DFT results

r2SCAN+rVV10 predicts that As1 Hf1 Te1 in Immm has a magnetization M of 0.0 μB/atom.

r2SCAN meta-GGA gives MgSnN2 in I41/amd a formation enthalpy of -0.4 eV/atom.

r2SCAN meta-GGA gives Bi2 Hg1 Na4 O8 in P2 a formation enthalpy of -1.3 eV/atom.

r2SCAN+U predicts that Al2 B3 Fe3 O12 in Ia-3d has a modulus of rigidity of 133 GPa and a Young's modulus (Y) of 338 GPa.